At the RPBE level, Li2PbNSb [P4/mmm] shows a minimum optical phonon frequency ω_min at the Γ point (imaginary modes negative) of 27.33 cm⁻¹.

At the PBE0@PBE level, orthorhombic GeSiO4 [Cmmm, orthorhombic] shows a theoretical electronic band gap of 5.80 eV.